AlTa2C [P63/mmc], Re substitutional on Ta
functional: r2SCAN meta-GGA
Re site moment, m(Re): 0 μB
trace of the relaxation volume tensor: -3.4 Å³
minimum Re-C distance: 2.15 Å
minimum Re-Al distance: 2.77 Å